1. CH2C(C)CH adsorbed on the N-terminated (10-11) surface of ε-TaN: rev-vdW-DF2 (remark: this method missed its lab check) formation energy (reference species: CH4(g), H2(g)) 3.97 eV
2. amorphous indium gallium oxide (In:Ga = 2:1 in atomic ratio) with interstitial hydrogen, site-averaged, Fermi level at the conduction band minimum (n-type limit), ½H2 reference: HISS (remark: a learned potential made the glass; not checked against measurements; some of its traps are shallow in r2SCAN, and may ionise in a larger cell) ΔEf (charge -1) 0.63 eV
3. O_i in a melt-quenched a-InGaZnO4 model, dT/dt = -3 K/ps during the quench, at a site where it rests at charge 0 as a peroxide ion, with O bonded to Ga at 1.89 Å, Zn at 2.01 Å, Ga at 2.27 Å, and O bonded to Ga at 1.96 Å, Zn at 2.26 Å, Fermi level at the conduction band minimum, against ½O2: DD-PBE0 (remark: a learned potential made the glass; not checked against measurements, and a related check on crystals missed; one site in one model) ΔEf (charge 0) 1.22 eV, ΔEf (charge -2) -1.58 eV
4. adsorbed CCCC on the Al-terminated γ-TiAl(110) surface: r2SCAN+rVV10//rev-vdW-DF2 (remark: the same calculation in rev-vdW-DF2 missed its lab check; the slab's lower magnetic state isn't used) formation energy (reference species: CH4(g), H2(g)) 6.30 eV